{"compound": "ordered AlP0.5As0.5", "space_group": "R3m, No. 160", "method": "MS2", "theoretical band gap [eV]": 1.7}
{"compound": "ordered GaSe0.5S0.5", "space_group": "P3m1, No. 156", "method": "HSE06@PBE", "theoretical band gap [eV]": 1.8}
{"compound": "K4HgAs2", "space_group": "R-3m, No. 166", "method": "PBEsol", "theoretical band gap [eV]": 0.7}
{"compound": "RuCoAl2", "space_group": "P21, No. 4", "method": "LDA", "theoretical band gap [eV]": 0.0}